Computed values

Rh in Fm-3m, step along [001] on the (110) surface, unreconstructed, one layer high by r2SCAN+rVV10 on rescaled PBEsol geometries (remark: not checked against measurements; run without spin, though a magnetic state lies lower; not converged with the slab's thickness or the k-mesh; not resolved from the numerical error) -> A in the step energy per length β(w) = β0 + A/w² (w = terrace width) 104 meV Å
CoSi2 (cobalt disilicide), type-B ledge (close-packed, with a triangular microfacet as its riser) on the (111)-oriented surface, Fm-3m fluorite type, unreconstructed surface, step height of one layer by RPBE on rescaled PBEsol geometries (remark: not checked against measurements; not resolved from the numerical error) -> A in the step energy per length β(w) = β0 + A/w² (w = terrace width) 357 meV Å